Calculated properties

r2SCAN+rVV10 gives CsKS (space group F-43m) a hole effective mass in the lightest direction of 2.03 m₀, a hole effective mass in the heaviest direction of 2.03 m₀, a valence-band DOS effective mass of 20.03 m₀, a splitting between the top two valence bands at the VBM of 0.00 eV, a minimum splitting between the top two valence bands near the VBM of 0.00 eV and a depth of the highest opposite-spin valence state below the valence band maximum of 0.00 eV. r2SCAN+U+rVV10 gives 2H-BaNiO3 a hole effective mass in the lightest direction of 2.78 m₀, a hole effective mass in the heaviest direction of 4.45 m₀, a depth of the highest opposite-spin valence state below the valence band maximum of 0.00 eV and a splitting between the top two valence bands at the VBM of 0.00 eV. r2SCAN+rVV10 gives I6PtTl2 (space group P2_1/c) a hole effective mass in the lightest direction of 1.21 m₀, a hole effective mass in the heaviest direction of 1.65 m₀, a valence-band DOS effective mass of 3.37 m₀, a splitting between the top two valence bands at the VBM of 0.29 eV, a minimum splitting between the top two valence bands near the VBM of 0.04 eV and a depth of the highest opposite-spin valence state below the valence band maximum of 0.00 eV. r²SCAN gives chalcopyrite GeP2Zn (space group I-42d) a hole effective mass in the lightest direction of 0.37 m₀, a hole effective mass in the heaviest direction of 0.40 m₀, a valence-band DOS effective mass of 0.53 m₀, a splitting between the top two valence bands at the VBM of 0.08 eV, a minimum splitting between the top two valence bands near the VBM of 0.01 eV and a depth of the highest opposite-spin valence state below the valence band maximum of 0.00 eV. In the lab, it shows a hole mass of 0.5 m_e (chalcopyrite). r2SCAN+rVV10 gives HfSSe2 (space group P2_1/m) a hole effective mass in the lightest direction of 0.42 m₀, a hole effective mass in the heaviest direction of 12.9 m₀, a valence-band DOS effective mass of 2.85 m₀, a splitting between the top two valence bands at the VBM of 0.17 eV, a minimum splitting between the top two valence bands near the VBM of 0.02 eV and a depth of the highest opposite-spin valence state below the valence band maximum of 0.00 eV.